Simulation summary

r²SCAN run on TiAl3-type Pd3In (space group I4/mmm), Ge substituting for In, 1 in 8 finished: density of states within about 0.4 eV of the Fermi energy = 0.446 states/eV per atom
GGA-PBEsol run on orthorhombic PdNbSi (space group Pnma, orthorhombic), point defect Pt_Pd, 1 in 8 finished: density of states within about 0.4 eV of the Fermi energy = 0.566 states/eV per atom
r²SCAN run on monoclinic Ca2Sr5 (space group C2/m, monoclinic) finished: density of states within about 0.4 eV of the Fermi energy = 1.172 states/eV per atom
LDA run on trigonal W3NbSe7Te (space group P3m1, trigonal) finished: density of states within about 0.4 eV of the Fermi energy = 0.267 states/eV per atom
r²SCAN run on orthorhombic iron distannide (space group Fmmm, orthorhombic), point defect Pb_Fe, 1 in 12 finished: density of states within about 0.4 eV of the Fermi energy = 0.492 states/eV per atom, degree of spin polarisation around E_F = -2.50 %, net spin magnetic moment per cell = 2.413 Bohr magnetons, maximum site-projected spin moment = 2.747 Bohr magnetons
r²SCAN run on orthorhombic Al6Ni4CoRh (space group Pmm2, orthorhombic), point defect Au_Ni (site 4 of 4), 1 in 8 finished: density of states within about 0.4 eV of the Fermi energy = 0.400 states/eV per atom, degree of spin polarisation around E_F = -10.84 %, net spin magnetic moment per cell = 3.009 Bohr magnetons, maximum site-projected spin moment = 1.176 Bohr magnetons
r²SCAN run on cubic AlFe2Si (space group Pm-3m, cubic), point defect V_Fe^{0}, 32-atom cell finished: density of states within about 0.4 eV of the Fermi energy = 0.382 states/eV per atom, degree of spin polarisation around E_F = -36.12 %, net spin magnetic moment per cell = 4.442 Bohr magnetons, maximum site-projected spin moment = 2.299 Bohr magnetons
HSE run on orthorhombic GaCuZr (space group Imm2, orthorhombic), point defect V_Cu^{0}, 24-atom cell finished: density of states within about 0.4 eV of the Fermi energy = 0.507 states/eV per atom
r²SCAN run on TiFe2Ir (space group F-43m), neutral Ir-on-Fe antisite (next to 4 Fe and 4 Ir), 32-atom cell finished: density of states within about 0.4 eV of the Fermi energy = 0.479 states/eV per atom, degree of spin polarisation around E_F = -19.45 %, net spin magnetic moment per cell = 38.33 Bohr magnetons, maximum site-projected spin moment = 3.057 Bohr magnetons
LDA run on hexagonal Ag3Pt13 (space group P-6m2, hexagonal), point defect Au_Pt (next to 2 Ag and 10 Pt), 1 in 26 finished: density of states within about 0.4 eV of the Fermi energy = 1.071 states/eV per atom
r²SCAN run on hexagonal Ga3Pd2RhMg3 (space group P-62m, hexagonal), point defect Cd_Mg, 1 in 9 finished: density of states within about 0.4 eV of the Fermi energy = 0.381 states/eV per atom
HSE run on monoclinic Mn2Pd3Co4 (space group C2/m, monoclinic) finished: density of states within about 0.4 eV of the Fermi energy = 0.300 states/eV per atom, degree of spin polarisation around E_F = -32.07 %, maximum site-projected spin moment = 3.999 Bohr magnetons
GGA-PBEsol run on TaNb2Fe8Al (space group P3m1), neutral Nb vacancy (next to 1 Al, 12 Fe and 3 Ta), 36-atom cell finished: density of states within about 0.4 eV of the Fermi energy = 1.132 states/eV per atom, degree of spin polarisation around E_F = -2.28 %, net spin magnetic moment per cell = 26.08 Bohr magnetons, maximum site-projected spin moment = 1.464 Bohr magnetons
GGA-PBEsol run on cubic gold (space group Im-3m, cubic), point defect Sb_Au, 1 in 32 finished: density of states within about 0.4 eV of the Fermi energy = 0.297 states/eV per atom
HSE run on triclinic Y21Se12Cl2 (space group P1, triclinic), close pair finished: density of states within about 0.4 eV of the Fermi energy = 0.562 states/eV per atom
HSE run on W4Mo3 (space group R3m), neutral W vacancy (next to 5 Mo and 3 W), 28-atom cell finished: density of states within about 0.4 eV of the Fermi energy = 0.413 states/eV per atom
r²SCAN run on CrB-type yttrium monosilicide, point defect As_Si, 1 in 16 finished: density of states within about 0.4 eV of the Fermi energy = 0.480 states/eV per atom
HSE12s run on NbCo3Ni3Al (space group Amm2), neutral Co vacancy (site 2 of 2), 32-atom cell finished: density of states within about 0.4 eV of the Fermi energy = 0.305 states/eV per atom, degree of spin polarisation around E_F = -11.00 %, net spin magnetic moment per cell = 23.27 Bohr magnetons, maximum site-projected spin moment = 2.080 Bohr magnetons
WC run on tetragonal GaPt7Ca2P3 (space group I-4m2, tetragonal) finished: density of states within about 0.4 eV of the Fermi energy = 0.346 states/eV per atom
vdW-DF3-opt2 run on tetragonal Tl6Pd (space group P4/mmm, tetragonal) finished: density of states within about 0.4 eV of the Fermi energy = 0.476 states/eV per atom
MS0 run on orthorhombic CoTaSi (space group Pnma, orthorhombic) finished: density of states within about 0.4 eV of the Fermi energy = 0.363 states/eV per atom
HSE12s run on Mg2Zn3Ga4 (space group Fmmm) finished: density of states within about 0.4 eV of the Fermi energy = 0.315 states/eV per atom
HSE12s run on Rh3CuGa4 (space group C2/m) finished: density of states within about 0.4 eV of the Fermi energy = 0.210 states/eV per atom
r²SCAN run on Ba4CaInAl5 (space group P-6m2), neutral Ba vacancy (14-fold site), 44-atom cell finished: density of states within about 0.4 eV of the Fermi energy = 0.586 states/eV per atom
r²SCAN run on hexagonal PtY2Si3 (space group P6/mmm, hexagonal), point defect Al_Pt, 1 in 4 finished: density of states within about 0.4 eV of the Fermi energy = 0.287 states/eV per atom
GGA-PBEsol run on tetragonal TaSc8 (space group I4/mmm, tetragonal), point defect Sc_i^{0}, 27-atom cell finished: density of states within about 0.4 eV of the Fermi energy = 1.382 states/eV per atom
N12 run on Ba4PtPdBr2 (space group P2/m), neutral Pd vacancy, 32-atom cell finished: density of states within about 0.4 eV of the Fermi energy = 0.557 states/eV per atom
r²SCAN+rVV10 run on tetragonal Al5Mn2Y (space group I4/mmm, tetragonal) finished: density of states within about 0.4 eV of the Fermi energy = 0.406 states/eV per atom, degree of spin polarisation around E_F = -27.60 %, maximum site-projected spin moment = 3.363 Bohr magnetons
OFR2 run on cubic niobium monocarbide, point defect Cl_C, 1 in 16 finished: density of states within about 0.4 eV of the Fermi energy = 0.332 states/eV per atom
r²SCAN run on orthorhombic Sn4Cu3MgCa2 (space group C222, orthorhombic), point defect Ni_Cu (8-fold site), 1 in 9 finished: density of states within about 0.4 eV of the Fermi energy = 0.360 states/eV per atom
GGA-PBEsol run on hexagonal Co3SnGe2 (space group P6/mmm, hexagonal), point defect Co_Sn^{0}, 36-atom cell finished: density of states within about 0.4 eV of the Fermi energy = 0.683 states/eV per atom, degree of spin polarisation around E_F = -7.95 %, net spin magnetic moment per cell = 4.054 Bohr magnetons, maximum site-projected spin moment = 2.191 Bohr magnetons
r²SCAN run on orthorhombic MoTa2Ti (space group Immm, orthorhombic), point defect W_Ta, 1 in 18 finished: density of states within about 0.4 eV of the Fermi energy = 1.070 states/eV per atom